First-principles data

| Compound | System | Functional | Remark | Isotropic ⁹¹Zr HFCC [MHz] |
|---|---|---|---|---|
| m-zirconium(IV) oxide | fluorine–gallium complex (F_{O}–Ga_{Zr}), charge -1, spin 1/2, on the O site with 3 Zr at a mean 2.09 Å, about C1 symmetry, nucleus: Zr with 7 O at 2.03 to 2.30 Å, 3.44 Å from the atom with the most spin | DD-PBE0 on HSE06 geometries | this charge is never the stable one; the isotropic part is numerically unsure by about 3 MHz; the isotropic part lacks core polarization | 5.16 |